Formula & System & Functional & Remark & Result \\
\hline
surface step CH$_3$C(O)O* + O* → CH$_2$C(O)O* + OH* on the (110) face of molybdenum & - & rev-vdW-DF2 & not checked against measurements & reaction energy E$_{rxn}$, non-interacting separate adsorbates 0.90 eV \\
a-SiO$_2$ with an OH site density of 4.1 sites/nm² & reaction [C8H11O2Si]* + Ru(tmm)(CO)3 → [C8H11O2Si]Ru(tmm)(CO)2* + CO (Ru(tmm)(CO)3 = tricarbonyl(trimethylenemethane)ruthenium) at a full inhibitor layer of trimethoxy(phenyl)silane (bound by SiPh(OMe)3 + H* → SiC8H11O2* + CH4O; 2.1 per nm²), less one molecule per cell,, surface cell area 1.45 nm² & optB88-vdW//r2SCAN+rVV10 & not checked against measurements; one patch of a glass that a learned potential made; the reference layer relaxed to a lower form; the slab has a lower form & reaction energy from the separated reactants to the adsorbed products 1.18 eV \\